At the r2SCAN+rVV10 level, the tetragonal ZnF<sub>2</sub> (100)/cubic ZrO<sub>2</sub> (111) interface shows an interfacial work of separation of 1.35 J m-2, a shortest interatomic distance across the interface of 1.92 Å and an interface dipole (ID) of 0.72 eV.
According to r2SCAN+rVV10, the GdFeO3-type SrRuO<sub>3</sub> (010)/tetragonal Ga<sub>2</sub>AsP (001) [zincblende (100)] interface has a shortest interatomic distance across the interface of 1.83 Å and an interface dipole (ID) of 0.60 eV.
At the r2SCAN+rVV10 level, the cubic BAs (111)B/monoclinic PbTi<sub>3</sub>O<sub>7</sub> (001) interface shows an interfacial work of separation of 1.20 J m-2, a shortest interatomic distance across the interface of 1.36 Å and an interface dipole (ID) of 1.69 eV.
According to r2SCAN+rVV10, Ag (111) on top of Sb<sub>2</sub>O<sub>3</sub> (100) (remark: this method failed a lab check: a work of adhesion's change between two substrates) has an interfacial work of separation of 0.35 J m-2, a work of adhesion (lesser of the work of separation and twice the metal surface energy) of 0.35 J m-2 and an angle of contact of 136 degrees.
According to r²SCAN, the GaAs (100)/Ni<sub>2</sub>Si interface has a specific interface energy γ<sub>i</sub> of 1.56 J m-2.
According to r2SCAN+rVV10, the tetragonal NiSi<sub>3</sub>P<sub>4</sub> (102)/rhombohedral ZnPdF<sub>6</sub> (01-12) interface has an interfacial work of separation of 2.79 J m-2, a shortest interatomic distance across the interface of 1.61 Å and an interface dipole (ID) of -2.40 eV.
At the r2SCAN with HSE06 band edges level, a-ZrO<sub>2</sub> with a crystalline HfAlC<sub>2</sub> overlayer, with 7 O/nm² at the interface (remark: a learned potential made the glass; doubtful) shows a p-type Schottky barrier of 3.536 eV.
At the r2SCAN+rVV10 level, the cubic TiW (111) [bcc (111)]/tetragonal MgSiAs<sub>2</sub> (100) interface shows a shortest interatomic distance across the interface of 2.41 Å and an interface dipole (ID) of -1.20 eV.
At the r2SCAN+rVV10 with HSE06 band edges level, Pnma TiSi(001) on Cmcm BaZnOS(010) (remark: this method failed a lab check: a barrier's change between two metals on one substrate) shows an n-type Schottky barrier of 0.67 eV and a p-type Schottky barrier of 2.70 eV.
At the r²SCAN level, the ZnO (0001)/Rh<sub>2</sub>P interface shows a specific interface energy γ<sub>i</sub> of 1.64 J m-2.
At the r²SCAN level, Co3Fe on amorphous ZrO2 (remark: a learned potential made the glass) shows a vacuum work function of the separated metal slab of 4.289 eV and an unrelaxed W<sub>sep</sub> of 2.023 J m-2.
According to r²SCAN, the Ge (100)/Hf interface has a specific interface energy γ<sub>i</sub> of -0.98 J m-2.
At the r2SCAN+rVV10 with HSE06 band edges level, B3 BeTe (110) deposited on cubic GaP (110) shows a valence band offset E<sub>v</sub>(BeTe) − E<sub>v</sub>(GaP) of 0.34 eV.
According to r²SCAN, Ti<sub>5</sub>Si<sub>3</sub>(0001)/Si(111) contact with C dopant atoms on interfacial Si sites (0.49×10¹⁴/cm²) (remark: another sort of site lies lower; the contact is strongly strained; the reference site may not be converged; an idealized interface; this method failed its lab check) has a dopant segregation energy (interface minus Si bulk) of -2.45 eV and an E<sub>seg</sub> (relative to bulk Ti<sub>5</sub>Si<sub>3</sub>) of -3.51 eV.
At the r²SCAN level, TiSi(111)/Si(001) contact with S dopant atoms on interfacial Si sites (0.56×10¹⁴/cm²) (remark: an idealized interface; this method failed its lab check) shows a dopant segregation energy (interface minus Si bulk) of -2.53 eV, an E<sub>seg</sub> (relative to bulk TiSi) of -1.14 eV and a Δφ<sub>Bn</sub>, doped minus clean interface of -0.02 eV.
At the r2SCAN+rVV10 level, 1L-PtSSe/1L-MoTe<sub>2</sub> shows an interfacial binding energy (E<sub>b</sub>) of 15.86 meV/Å², an interlayer separation of 3.687 Å and an interfacial dipole shift of 0.091 eV.